DFT results

* InGaZnO4 in a low-density amorphous state at 4.75 g/cm³, Zn atom (bonded to 4 O; 3.17 Å from the defect) at an O vacancy (charge +2; the missing O was bonded to 1 In and 3 Zn; nearest metals In at 2.0 Å, Zn at 2.0 Å, Zn at 2.3 Å, Zn at 3.1 Å and Zn at 3.2 Å): HSE06 on r2SCAN geometries (remark: such values missed their lab check; a learned potential made the glass) quadrupole coupling C_Q of ⁶⁷Zn 35.8 MHz